Calculated properties

Within HISS, the hydrogen–oxygen-vacancy complex in the vicinity of the Ge(001)–Al₂O₃ interface (0.4 Å inside the amorphous Al₂O₃ layer from interface 1, the top (001) Ge face) (remark: one site in one model; a metastable level in HSE06; includes a wider rearrangement of the stack; its rebonding leaves an atom further out short of a bond; the same calculation in HSE06 missed its lab check) is found to have a trap energy ET − EV for the 0/-1 transition, referenced to the Ge valence band of 0.25 eV.
Mg_Ge in alpha-quartz GeO₂ [P3₁21] (overall spin moment 0 μB when the defect charge is 0, 1 μB when it is -1, metastable arrangement when it is 0) was studied in HISS (remark: it has rearranged away from the named sites; a lower electronic state was found; one vibration describes it poorly; such values missed their lab check), where its electron–phonon coupling strength (Huang–Rhys factor) in charge state 0, from the geometry of charge state -1 equals 66, its effective vibrational energy ħΩ of the charge 0 state along the 0/-1 configuration coordinate equals 47 meV and its effective vibrational energy ħΩ of the charge -1 state along the 0/-1 configuration coordinate equals 17 meV.
An O atom (bonded to 1 Ga and 2 Zn; 3.06 Å from the defect) at interstitial H (charge -1; as H on metal; nearest metals Zn at 1.6 Å, Zn at 1.8 Å, Ga at 2.8 Å, Zn at 2.9 Å and Zn at 2.9 Å) in amorphous Ga-Zn-O with Ga:Zn = 1:1 was studied in LAK on r2SCAN geometries (remark: such values missed their lab check; a learned potential made the glass; usually not the lowest form at this charge), where its NQCC C_Q for ¹⁷O equals 4.13 MHz.
Within r2SCAN meta-GGA, an H atom (of a hydroxyl; nearest O at 0.978 and 1.99 Å; its O has Zn at 2.01 Å (which has 4 O), Zn at 2.07 Å (5 O), In at 2.48 Å (5 O)) at interstitial H (charge -1; as a hydroxyl; nearest metals Zn at 2.4 Å, Zn at 2.5 Å, Zn at 2.8 Å, Zn at 2.8 Å and Zn at 2.8 Å) in amorphous In-Zn-O with In:Zn = 1:1 (remark: such values missed their lab check, which had only other elements; a learned potential made the glass; it may ionize in a larger cell; metals trap two of the electrons, and in HSE06 such forms are almost never as stable as charge +1) is found to have a C_Q(²H) of 0.258 MHz and an asymmetry parameter of the nuclear quadrupole interaction of 0.01.
Within PBEsol on HSE06 geometries, Cr_Ti in tetragonal SrTiO₃ (charge 0, spin 1, about C1 symmetry, nucleus: Ti with 6 O at 1.87 to 2.06 Å, 3.86 Å from the atom with the most spin, mean of 2 alike) (remark: hardly checked against measurements for such a metal; some of the distortion may be the host's own) is found to have an isotropic part of the ⁴⁷Ti hyperfine tensor of 1.16 MHz and a ⁴⁷Ti anisotropic hyperfine coupling b (A∥ = a + 2b) of 0.06 MHz.
Within RPBE, a single In adatom at an A step (with a square microfacet) of Pt(111) is found to have a relative energy of the lower-edge step site (terrace = 0) of -0.564 eV.
Within r2SCAN on r2SCAN+rVV10 geometries, a C atom (bonded to 3 H and C; one of 2 alike) of intact adsorbed iPrOH on monoclinic HfO₂(001) after amination, with bridge-bonded NH₂ at 3.8 nm⁻² and bridge-bonded OH at 3.8 nm⁻² (adsorbed at an areal density of 0.95/nm²) (remark: the surface is metastable, as it has a lower form) is found to have a Bader charge on C in the ground state of 0.00 e, a QTAIM charge of C in the presence of the core hole, including the hole's charge of -1.13 e and an adsorbate's uptake of Bader electrons in response to core ionisation (overstates the charge transfer) of 0.09.
the Si-H bond of Si(SiH₃)₂F-H, a model cluster for silicon, oxidized by aqueous H₂O₂ in the presence of F⁻ (3 additional explicit water molecules, 1 M preassociated etchant, stepwise oxidation) was studied in DLPNO-CCSD(T)/CBS//B3LYP-D4 plus ωB97M-V/SMD solvation (remark: this method missed its lab check), where its complexation free energy at 25 °C (reactant complex minus separated reactants) equals 22.0 kJ mol⁻¹, its Gibbs free energy of the intermediate (adduct) relative to the separated reactants at 25 °C equals 23.8 kJ mol⁻¹, its ΔG(TS2) vs. separated reactants (O–H formation, Si–H and O–O scission, H transfer, 25 °C) equals 73.5 kJ mol⁻¹ and its free energy of the product complex with respect to the isolated reactants at 25 °C equals -448.9 kJ mol⁻¹.
P-3m1 HfS₂ doped with 6.2×10^20 cm^-3 V on Hf sites (4.17% substitution) (bulk layered compound, periodic impurities in the neutral charge state, lattice vectors from r2SCAN+rVV10 before doping, SOC off) was studied in LAK on r2SCAN+rVV10 geometries (remark: not checked against measurements), where its band-center energy of the second-lowest V d level in the minority-spin conduction band, referenced to the VBM equals 3.04 eV, its lowest energy of the second-lowest minority-spin V-d-like band in the conduction band above the valence band maximum equals 2.88 eV, its highest energy of the second-lowest minority-spin vanadium d level in the conduction band above the valence-band top equals 3.25 eV, its fractional occupancy of the second-lowest V d-derived level in the conduction band, minority spin equals 0.0 % and its V projection of the second-lowest V d level in the minority-spin conduction band equals 38 %.
Within LAK ΔSCF on r2SCAN geometries, amorphous In-Ga oxide (In:Ga = 3:1) (defect-free, quenched sample 5) (remark: such values missed their lab check; a learned potential made the glass) is found to have a shift in mean XPS binding energy difference (O 1s − In 3d), referenced to crystalline In₂O₃ of -0.01 eV and an offset of the mean oxygen 1s minus gallium 2p binding-energy difference from the crystalline beta-Ga₂O₃ value of -0.40 eV.
F on O's site next to Y on Hf's site in HfZrO4 [Pc] (polar orthorhombic phase, Hf and Zr in alternate (001) planes, charge -1, spin 1/2, on the O site with 1 Hf and 2 Zr at a mean 2.11 Å, about C1 symmetry, nucleus: Hf with 7 O at 2.05 to 2.25 Å, 3.23 Å from the atom with the most spin) was studied in DD-PBE0 on HSE06 geometries (remark: this charge is never the stable one), where its atomic spin population (Voronoi partitioning) equals 0.088 electrons.
Within r2SCAN meta-GGA, Si interstitial near the SiO₂/Si₃N₄ interface (in a-Si₃N₄ 2.4 Å from interface 1, nearest neighbours 2 N + 1 O + 1 Si when q = +2, 2 N + 1 Si when q = -2) (remark: one site in one model; a metastable level in HSE06; the glass itself may hold the carrier; includes a wider rearrangement of the stack; the defect moves or rebonds away from this site; its depth differs with its charge; the same calculation in HSE06 missed its lab check) is found to have a (-1/-2) charge transition level above the VBM of amorphous Si₃N₄ of 2.69 eV.
Within HSE06 (partly with r2SCAN force constants) + T-matrix and Boltzmann transport, Alᵢ in zinc indium gallium oxide ZnInGaO₄ [R3m] (ordered approximant, net defect charge +3 e, 1×10²⁶ defects/m³, e-ph scattering omitted) (remark: the same calculation in r2SCAN missed its lab check on dopants that give free carriers; the defect's scattering is probably a little low; the real, disordered material conducts heat much less well) is found to have a lattice thermal conductivity perpendicular to the c axis at 300 K of 16.6 W/(m·K) and a κph(300 K) along c of 12.0 W/(m·K).
Al on Cd's site at the Cd core of the Frank partial of interstitial type in cadmium telluride CdTe [F4̄3m] (Burgers vector b = 1/3⟨111⟩, dislocation line ∥ ⟨110⟩, stacking fault plane (111), most stable core found, defect spacing along the line 18.5 Å) was studied in r2SCAN meta-GGA, where its shortest bond length of Al at the dislocation core in the +1 charge state equals 2.60 angstrom, its Löwdin charge on Al at the dislocation core in charge state +1 equals 0.22 e, its separation between the most favourable binding site and the centre of the dislocation core in charge state +1 equals 4.4 angstrom and its excess Voronoi volume of its most stable site in the clean dislocation core, for charge state +1 equals -6.7 %.
The recoil ejection of O from the surface of initially bare cubic TaN(100), then modified (N replaced by O: 7.8 per nm²) (individual trajectory of oxygen recoiling perpendicularly outward from the very top of the slab, initial kinetic energy 9.367 eV, 2 O–Ta bonds to the surface, 0 K, 0.77 nm² cell) was studied in r2SCAN molecular dynamics, where its site-projected magnetic moment of the O (atomic spheres) at 5.24 fs equals 0.00 μB, its site-projected magnetic moment of the O (atomic spheres) at 11.57 fs equals 0.00 μB, its site-projected magnetic moment of the O (atomic spheres) at 20.23 fs equals 0.98 μB, its site-projected magnetic moment of the O (atomic spheres) at 29.6 fs equals 1.18 μB, its site-projected magnetic moment of the O (atomic spheres) at 44.1 fs equals 1.33 μB and its site-projected magnetic moment of the O (atomic spheres) at 60.89 fs equals 1.37 μB.
Within DFT-LDA, polar o-Hf₀.₇₅Zr₀.₂₅O₂ with 3.12% of the cations replaced by Ge (zero external stress, one special quasi-random Hf₂₃Zr₈GeO₆₄ cell, domain-wall-free switching with interchange of the spacer and polar layers) (remark: not checked against measurements) is found to have a ΔE(reversed − initial), same dopant site occupancy of -1.2 meV per formula unit and a half of the polarisation reversal 2P_s along the c-axis of 53.3 μC/cm2.
An In atom (neighbours O at 2.10, 2.12, 2.17 and 2.32 Å; H at 1.77 Å; nearest metal In at 2.98 Å; 1.77 Å from the defect) at an O vacancy with one H 2.8 Å away (charge -1; as H on metal; the missing O was bonded to 3 In; the metals nearest to the vacant site are In at 1.4 Å, Zn at 2.0 Å, Zn at 2.4 Å, In at 2.5 Å and Zn at 3.2 Å) in amorphous In-Zn oxide (In:Zn = 2:1) was studied in r2SCAN ΔSCF (remark: not checked against measurements; a learned potential made the glass; the structure isn't a minimum in HSE06; it may ionize in a larger cell; metals trap two of the electrons, and in HSE06 such forms are almost never as stable as charge +1; without the cell's charged background, about 0.2 eV higher per unit of positive charge), where its In 3d binding energy relative to the average for indium in the defect-free film equals 0.10 eV.
Within B2GP-PLYP-D3(BJ)//ωB97X-D3(BJ), the gas-phase dissociative electron attachment e⁻ + MgCpPh → MgCp + Ph⁻ (remark: not checked against measurements) is found to have a thermodynamic threshold energy at 0 K of 2.15 eV.
Cᵢ in molybdenum nitride MoN [Pnma] (a further low-energy position, kick-out configuration with C in place of N and host N off its regular sites, C neighboring 6 Mo and lying 0.07 Å off the closest ideal N site) was studied in r2SCAN+rVV10 on rescaled r2SCAN geometries (remark: not checked against measurements), where its energy relative to r2SCAN's most stable site (C next to 6 Mo, host N displaced off the lattice sites), without zero-point energy equals 0.05 eV.
Within r2SCAN molecular dynamics, one impact of a neutral 25 eV Kr atom on pristine (100) facet of TiN (incidence along the surface normal, lateral distance 1.08 Å to an N at the top and 1.12 Å to a Ti 0.2 Å below the top, slab temperature 0 K) (remark: one trajectory, not a mean) is found to have a max. Kr depth relative to the highest host atom (positive below, negative above) of -0.51 angstrom, a minimum over time of the distance from the projectile to the nearest N atom of 2.05 angstrom, a minimum over time of the distance from the projectile to the nearest Ti atom of 1.86 angstrom, a highest recoil energy among the slab's titanium atoms of 6.07 eV and a highest recoil energy among the slab's nitrogen atoms of 1.68 eV.
The reaction O-H* + Si(OMe)4 + H2O → O-Si(OMe)3* + MeOH + H2O (first ligand exchange) on α-cristobalite SiO₂(101) with a single-silanol surface concentration of 4.9 × 10¹⁴ cm⁻² (cell area 1.63 nm²) was studied in HSE06-D3(BJ)//r2SCAN+rVV10, where its calculated thin-slab Eg including surface states prior to reaction equals 7.75 eV, its energy of the slab's highest occupied state with respect to vacuum prior to reaction equals -9.20 eV, its position of the initial slab's lowest empty electronic state relative to E_vac equals -1.44 eV, its calculated energy gap of the reacted thin slab including surface states once any gaseous product has left equals 7.34 eV, its post-reaction HOMO level of the slab relative to E_vac (any gaseous by-product removed) equals -8.16 eV and its vacuum-referenced LUMO level of the slab after the step and desorption of any gaseous product equals -0.82 eV.
Br interstitial migration in titanium nitride Ti₂N [P4₂/mnm] (in the (001) plane, where transport is slowest) was studied in r2SCAN+rVV10 + harmonic transition-state theory on rescaled r2SCAN geometries and vibrations (remark: not checked against measurements; the small cell strains the saddle, raising its energy; one saddle of the network is mostly a move of host atoms, with an assumed prefactor; rough, as the barrier is comparable to kT), where its log10 diffusivity (m²/s, T = 100 °C) equals -38.9, its log10 diffusivity (m²/s, T = 400 °C) equals -24.5, its log10 diffusivity (m²/s, T = 800 °C) equals -17.8, its diffusion activation energy Q (from the slope of the Arrhenius plot at 400 °C) equals 2.39 eV and its base-10 logarithm of the Arrhenius prefactor for diffusion in m²/s at 400 °C equals -6.6.
An O atom (bonded to 1 Ga and 3 Zn at 1.90 to 2.07 Å) in amorphous In-Ga-Zn-O (In:Ga:Zn = 1:1:2) (melt-quench model no. 8, without defects) was studied in HSE06 on r2SCAN geometries (remark: such values missed their lab check; a learned potential made the glass; the sign means little, as η is near 1), where its NQCC C_Q for ¹⁷O equals -3.56 MHz.
The S_C–V_C center in cubic diamond (C) (total magnetic moment 0 μB for q = 0 and 1 μB for q = -1) was studied in DD-r2SCAN, where its (0/−) level relative to the valence band maximum equals 3.75 eV and its (0/−) level's depth below the conduction band minimum equals 1.84 eV.
N trapped at a vacancy of C in V2AlC [P63/mmc] (N next to 6 V) was studied in r2SCAN meta-GGA (remark: rough, from a coarse k-mesh), where its V_rel equals -1.4 Å3.
An O atom (bonded to 1 In and 2 Ga; 3.20 Å from the defect) at an O vacancy (charge +2; the missing O was bonded to 2 In and 1 Ga; nearest metals In at 2.1 Å, In at 2.7 Å, Ga at 3.0 Å, Ga at 3.0 Å and Ga at 3.2 Å) in amorphous In-Ga-O with In:Ga = 1:1 was studied in r2SCAN meta-GGA (remark: not checked against measurements; a learned potential made the glass; includes a lasting rearrangement of the glass; without the cell's charged background, about 0.2 eV higher per unit of positive charge; with the core hole its sign may differ), where its initial-state ΔBE(O 1s) vs. the O mean in the defect-free film equals -0.35 eV and its defect-induced initial-state shift in the O 1s binding energy of the same atom equals 0.01 eV.
layered hexagonal ZnO with Al donors on 12.5% of the cation sublattice and compensating metal-site vacancies on 6.25% of it, flat layers imposed (unstressed, disorder represented by a single Zn₃₉Al₆O₄₈ quasirandom cell) was studied in HSE06 on r2SCAN+rVV10 geometries (remark: not checked against measurements), where its VBM relative to wurtzite, aligned at the anions equals -0.28 eV and its conduction band minimum relative to that of the wurtzite phase, anion-aligned equals 0.05 eV.
a single Fe adatom on Fe(110) was studied in RPBE (remark: the same calculation in r2SCAN+rVV10 missed its lab check on barriers), where its lowest hopping diffusion barrier equals 0.235 eV.
Within binary-encounter-Bethe (BEB) theory on G0W0 levels//ωB97X-D3(BJ), gaseous Sc(NHMe)3 (name: tris(methylamido)scandium) (remark: not checked against measurements) is found to have a maximum of the total ionization cross section σ_ion(E) for electron collisions of 22.2 Å² and an electron energy at the peak of the ionisation cross section of 72 eV.
Within HSE06-D3(BJ)//r2SCAN+rVV10 with a CCSD(T) cluster correction, the etch step (*Si)2SiF2 + Br(g) → (*Si)SiBrF2 + *Si• (Br• breaking the Si-Si back bond; once the site has reacted with 1 F2) on Si(111) terminated with one F per outermost Si atom (1.15 nm² supercell) (remark: not checked against measurements; an adsorbed atom starts beneath the surface; without the halogen atom's spin-orbit coupling) is found to have an energy of adsorption before the reaction step (negative if bound) of -0.10 eV.
Within r2SCAN+rVV10, 1L-ZrSe₂ on polar 1L-Al₂Se₃ (α-In₂Se₃ type) (1×1/1×1 stacking, polar layer strained to match, polarization pointing toward ZrSe₂ on its tetrahedral side) (remark: not checked against measurements; rough, as the gap is nearly or fully closed) is found to have an interlayer cohesive energy of 16.31 meV/Å^2, an interlayer spacing d (between the facing atomic planes) of 3.190 angstrom, a voltage of the top-side vacuum with respect to the bottom-side vacuum of 1.756 V and a transferred electron density Δn from the polar layer to ZrSe₂ of 4.01 ×10¹² cm⁻².
Ca_Si in 4H-SiC (4H polytype, charge 0, spin 1, on the quasi-cubic site of Si, about Cs symmetry, nucleus: Ca with 5 C at 2.23 to 2.89 Å, part of the defect, 2.24 Å from the atom with the most spin) was studied in PBEsol on HSE06 geometries, where its ⁴³Ca quadrupolar coupling constant CQ equals 2.63 MHz and its atomic spin population (Voronoi partitioning) equals 0.140 electrons.